Simulation summary

Within r2SCAN+rVV10, CrIrTe4 (space group C2/m, No. 12) is found to have a net moment of 0.00 μB per atom.
Within r2SCAN, TiNiSb (space group F-43m) is found to have a net moment of 0.00 μB per atom.
Within r2SCAN+U, TiVO3 (space group R3c, No. 161) is found to have a net moment of 0.00 μB per atom.
Magnéli phase V4O7 was studied in r2SCAN, where its net moment equals 0.55 μB per atom.